compound & space group & theory & result \\
\hline
MgIn$_2$CrF$_6$ & No. 139 & r²SCAN+U & EFG V$_{zz}$ (Mg) 0.65 ×10²¹ V/m²; EFG asymmetry parameter η at the Mg site 0.00; Mg NQCC (absolute value) 3.14 MHz; frequency of the uppermost Mg NQR line 0.943 MHz; EFG V$_{zz}$ (In) -0.60 ×10²¹ V/m²; EFG asymmetry parameter η at the In site 0.00 \\
HfZrTiRh & No. 44 & DFT (r2SCAN) & EFG V$_{zz}$ (Hf) -6.57 ×10²¹ V/m²; EFG asymmetry parameter η at the Hf site 0.49; Hf NQCC (absolute value) 536 MHz; frequency of the uppermost Hf NQR line 112 MHz; EFG V$_{zz}$ (Zr) 7.58 ×10²¹ V/m²; EFG asymmetry parameter η at the Zr site 0.15 \\
ordered Hf$_{0.5}$Ti$_{1.5}$C & No. 164 & DFT (r2SCAN) & EFG V$_{zz}$ (Hf) -1.05 ×10²¹ V/m²; EFG asymmetry parameter η at the Hf site 0.00; Hf NQCC (absolute value) 85.2 MHz; frequency of the uppermost Hf NQR line 18.3 MHz; EFG V$_{zz}$ (Ti) 1.59 ×10²¹ V/m²; EFG asymmetry parameter η at the Ti site 0.27 \\
Sr$_2$MgNiSn$_6$ & No. 164 & DFT (r2SCAN) & EFG V$_{zz}$ (Sn) 2.04 ×10²¹ V/m²; EFG asymmetry parameter η at the Sn site 0.82 \\
Rb2VCl5F & I4mm & r²SCAN+U+rVV10 & EFG V$_{zz}$ (Rb) 1.60 ×10²¹ V/m²; EFG asymmetry parameter η at the Rb site 0.68; Rb NQCC (absolute value) 5.15 MHz; frequency of the uppermost Rb NQR line 2.77 MHz; EFG V$_{zz}$ (V) 4.21 ×10²¹ V/m²; EFG asymmetry parameter η at the V site 0.00 \\
ScCu & No. 62 & DFT (r2SCAN) & EFG V$_{zz}$ (Sc) 2.68 ×10²¹ V/m²; EFG asymmetry parameter η at the Sc site 0.63; Sc NQCC (absolute value) 14.3 MHz; frequency of the uppermost Sc NQR line 2.93 MHz; EFG V$_{zz}$ (Cu) -5.21 ×10²¹ V/m²; EFG asymmetry parameter η at the Cu site 0.31 \\
La$_2$Fe$_5$Co$_{12}$ & No. 166 & DFT (r2SCAN) & EFG V$_{zz}$ (La) 5.91 ×10²¹ V/m²; EFG asymmetry parameter η at the La site 0.00; La NQCC (absolute value) 29.4 MHz; frequency of the uppermost La NQR line 6.30 MHz \\
W5P4 & I4/m & DFT (r2SCAN) & EFG V$_{zz}$ (P) 6.00 ×10²¹ V/m²; EFG asymmetry parameter η at the P site 0.72 \\
La$_2$Ni$_4$CuAs$_3$ & No. 115 & DFT (r2SCAN) & EFG V$_{zz}$ (La) -0.62 ×10²¹ V/m²; EFG asymmetry parameter η at the La site 0.43; La NQCC (absolute value) 3.09 MHz; frequency of the uppermost La NQR line 0.650 MHz; EFG V$_{zz}$ (Cu) 3.00 ×10²¹ V/m²; EFG asymmetry parameter η at the Cu site 0.00 \\
LaMg$_2$Ge$_2$ & No. 123 & DFT (r2SCAN) & EFG V$_{zz}$ (La) 3.77 ×10²¹ V/m²; EFG asymmetry parameter η at the La site 0.00; La NQCC (absolute value) 18.8 MHz; frequency of the uppermost La NQR line 4.03 MHz; EFG V$_{zz}$ (Mg) 0.44 ×10²¹ V/m²; EFG asymmetry parameter η at the Mg site 0.45 \\
Cu2HfTe3 & C2/m & DFT (r2SCAN) & EFG V$_{zz}$ (Hf) -12.0 ×10²¹ V/m²; EFG asymmetry parameter η at the Hf site 0.16; Hf NQCC (absolute value) 977 MHz; frequency of the uppermost Hf NQR line 209 MHz \\
YRhH3 & Cmcm & DFT (r2SCAN) & EFG V$_{zz}$ (Y) -3.40 ×10²¹ V/m²; EFG asymmetry parameter η at the Y site 0.63; EFG V$_{zz}$ (Rh) 4.01 ×10²¹ V/m²; EFG asymmetry parameter η at the Rh site 0.21 \\